{"formula": "Ru2BiTiO6", "sg": "R3", "xc": "DFT (r2SCAN)", "largest spin moment on one atom [μB]": 0.550}
{"formula": "CoMgGeO4", "sg": "Imma", "xc": "DFT-PBE", "largest spin moment on one atom [μB]": 2.537}